Computed values

r2SCAN+rVV10 shifted to the HSE06 gap predicts that monoclinic KTlSnSe2 in C2/m, No. 12 has a n(0) of 2.66, an electronic contribution to the dielectric constant of 7.08, a n at 589 nm of 2.93, a birefringence in the long-wavelength limit of 0.185, a Δn(589 nm) of 0.195 and a direct absorption onset at α = 1 μm⁻¹ of 1.62 eV.

r2SCAN+rVV10 shifted to the HSE06 gap predicts that monoclinic CH8BLiN2O in C2/c, No. 15 has a n(0) of 1.56, an electronic contribution to the dielectric constant of 2.44, a n at 589 nm of 1.58, a birefringence in the long-wavelength limit of 0.121, a Δn(589 nm) of 0.126 and a νd of 51.

r2SCAN+U shifted to the HSE06 gap gives triclinic KMnCl3·2H2O in P-1, No. 2 a n(0) of 1.62, an electronic contribution to the dielectric constant of 2.63, a n at 589 nm of 1.64, a birefringence in the long-wavelength limit of 0.071, a Δn(589 nm) of 0.075 and a νd of 48.

r2SCAN shifted to the HSE06 gap gives zinc-blende ZnSe a n(0) of 2.46, an electronic contribution to the dielectric constant of 6.06, a n at 589 nm of 2.63, a direct absorption onset at α = 1 μm⁻¹ of 2.44 eV, a calculated absorption onset relative to the band gap of 0.03 eV and a direct absorption onset at α = 10 μm⁻¹ of 3.69 eV. Experimentally, ZnSe (F-43m) has a refractive index of 2.4 (infrared) and an electronic permittivity of 5.9 (cubic).

r2SCAN+U+rVV10 shifted to the HSE06 gap predicts that trigonal Cd2MnBr6 in P-31m, No. 162 has a n(0) of 1.98, an electronic contribution to the dielectric constant of 3.93, a n at 589 nm of 2.03, a birefringence in the long-wavelength limit of 0.038, a Δn(589 nm) of 0.042 and a νd of 27.

r2SCAN+rVV10 shifted to the HSE06 gap predicts that monoclinic Si(SO4)2 in C2/m, No. 12 has a n(0) of 1.62, an electronic contribution to the dielectric constant of 2.61, a n at 589 nm of 1.63, a birefringence in the long-wavelength limit of 0.111, a Δn(589 nm) of 0.115 and a νd of 86.

r2SCAN+U shifted to the HSE06 gap predicts that monoclinic CoGaF5 in C2/c, No. 15 has a n(0) of 1.49, an electronic contribution to the dielectric constant of 2.22, a n at 589 nm of 1.50, a birefringence in the long-wavelength limit of 0.014, a Δn(589 nm) of 0.015 and a νd of 74.

r2SCAN shifted to the HSE06 gap gives rhombohedral BaPdF6 in R-3, No. 148 a n(0) of 1.66, an electronic contribution to the dielectric constant of 2.76, a n at 589 nm of 1.69, a birefringence in the long-wavelength limit of 0.013, a Δn(589 nm) of 0.014 and a νd of 33.

r2SCAN shifted to the HSE06 gap gives Ba2NpO5 in C2/c a n(0) of 1.93, an electronic contribution to the dielectric constant of 3.74, a n at 589 nm of 1.97, a birefringence in the long-wavelength limit of 0.081, a Δn(589 nm) of 0.080 and a νd of 36.

r2SCAN+rVV10 shifted to the HSE06 gap predicts that FrLiSe in P4/nmm has a n(0) of 2.14, an electronic contribution to the dielectric constant of 4.57, a n at 589 nm of 2.25, a birefringence in the long-wavelength limit of 0.014, a Δn(589 nm) of 0.023 and a νd of 12.

r2SCAN+rVV10 shifted to the HSE06 gap gives monoclinic K2ZrCl4F2 in C2/m, No. 12 a n(0) of 1.68, an electronic contribution to the dielectric constant of 2.82, a n at 589 nm of 1.71, a birefringence in the long-wavelength limit of 0.097, a Δn(589 nm) of 0.112 and a νd of 36.

r2SCAN+U shifted to the HSE06 gap predicts that triclinic SrWF6 in P-1, No. 2 has a n(0) of 1.55, an electronic contribution to the dielectric constant of 2.39, a n at 589 nm of 1.56, a birefringence in the long-wavelength limit of 0.047, a Δn(589 nm) of 0.050 and a direct absorption onset at α = 1 μm⁻¹ of 3.51 eV.

r2SCAN+rVV10 shifted to the HSE06 gap gives triclinic BaZnSn2F8 in P-1, No. 2 a n(0) of 1.75, an electronic contribution to the dielectric constant of 3.07, a n at 589 nm of 1.79, a birefringence in the long-wavelength limit of 0.084, a Δn(589 nm) of 0.107 and a νd of 28.

r2SCAN+rVV10 shifted to the HSE06 gap gives rhombohedral RbAc2PaS6 in R3, No. 146 a n(0) of 2.19, an electronic contribution to the dielectric constant of 4.78, a n at 589 nm of 2.29, a birefringence in the long-wavelength limit of 0.018, a Δn(589 nm) of 0.018 and a νd of 14.

r2SCAN+U shifted to the HSE06 gap gives tetragonal CsRbFeF6 in I-4m2, No. 119 a n(0) of 1.57, an electronic contribution to the dielectric constant of 2.45, a n at 589 nm of 1.63, a birefringence in the long-wavelength limit of 0.062, a Δn(589 nm) of 0.069 and a direct absorption onset at α = 1 μm⁻¹ of 2.26 eV.

r2SCAN shifted to the HSE06 gap predicts that monoclinic In10SnS14 in Pm, No. 6 has a n(0) of 2.76, an electronic contribution to the dielectric constant of 7.63, a n at 589 nm of 3.11, a birefringence in the long-wavelength limit of 0.067, a Δn(589 nm) of 0.140 and a direct absorption onset at α = 1 μm⁻¹ of 1.88 eV.

r2SCAN shifted to the HSE06 gap predicts that cubic CaCu3Pt4O12 in Im-3, No. 204 has a n(0) of 2.95, an electronic contribution to the dielectric constant of 8.68, a n at 589 nm of 3.51, a direct absorption onset at α = 1 μm⁻¹ of 2.22 eV, a calculated absorption onset relative to the band gap of 0.21 eV and a direct absorption onset at α = 10 μm⁻¹ of 2.42 eV.

r2SCAN+rVV10 shifted to the HSE06 gap predicts that triclinic C13H10CdFNO5 in P-1, No. 2 has a n(0) of 1.74, an electronic contribution to the dielectric constant of 3.04, a n at 589 nm of 1.78, a birefringence in the long-wavelength limit of 0.354, a Δn(589 nm) of 0.392 and a νd of 24.

r2SCAN shifted to the HSE06 gap gives tetragonal CsIn3 in I-4m2, No. 119 a n(0) of 5.84, an electronic contribution to the dielectric constant of 34.1, a n at 589 nm of 3.77, a birefringence in the long-wavelength limit of 1.222, a Δn(589 nm) of 0.896 and a direct absorption onset at α = 1 μm⁻¹ of 0.41 eV.

r2SCAN shifted to the HSE06 gap + spin-orbit coupling gives tetragonal K3Na2I3Br2 in I4/mmm, No. 139 a n(0) of 1.67, an electronic contribution to the dielectric constant of 2.78, a n at 589 nm of 1.70, a birefringence in the long-wavelength limit of 0.001, a Δn(589 nm) of 0.001 and a νd of 26.

r2SCAN+rVV10 shifted to the HSE06 gap gives tetragonal Tl5Se2Br in I4/mcm, No. 140 a n(0) of 3.40, an electronic contribution to the dielectric constant of 11.6, a n at 589 nm of 4.15, a birefringence in the long-wavelength limit of 0.005, a Δn(589 nm) of 0.256 and a direct absorption onset at α = 1 μm⁻¹ of 1.08 eV.

r2SCAN+U+rVV10 shifted to the HSE06 gap predicts that monoclinic CsCdMnCl5 in C2/c, No. 15 has a n(0) of 1.72, an electronic contribution to the dielectric constant of 2.95, a n at 589 nm of 1.75, a birefringence in the long-wavelength limit of 0.030, a Δn(589 nm) of 0.033 and a νd of 36.

r2SCAN shifted to the HSE06 gap predicts that monoclinic KCu3Se2 in C2/m, No. 12 has a n(0) of 2.79, an electronic contribution to the dielectric constant of 7.81, a n at 589 nm of 3.19, a birefringence in the long-wavelength limit of 0.125, a Δn(589 nm) of 0.226 and a direct absorption onset at α = 1 μm⁻¹ of 1.13 eV.

r2SCAN+U+rVV10 shifted to the HSE06 gap gives monoclinic Co(NO3)2·2H2O in P21/c, No. 14 a n(0) of 1.68, an electronic contribution to the dielectric constant of 2.82, a n at 589 nm of 1.71, a birefringence in the long-wavelength limit of 0.236, a Δn(589 nm) of 0.253 and a νd of 32.